DFT results

When CoSn3 [Cmce] is calculated with LDA, the density ρ is 8.78 g/cm^3, the energy relative to competing phases is -2 meV/atom and the density of states at the Fermi energy is 0.39 per eV per atom. We ran r²SCAN on the (201) surface plane of PtCd [P4/mmm, No. 123] and found that its electron work function is 4.35 eV. In the lab, FeBe2 (P63/mmc) shows a density of 4.632 g/cm³ (X-ray density). We ran r²SCAN on hexagonal Laves phase FeBe2 and found that its density ρ is 4.74 g/cm^3, its energy relative to competing phases is -88 meV/atom, its atomization energy per atom is 4.32 eV/atom and its density of states at the Fermi energy is 0.27 per eV per atom. When hexagonal GST-147 is calculated with vdW-DF3-opt2, the net magnetization is 0.00 μB/atom.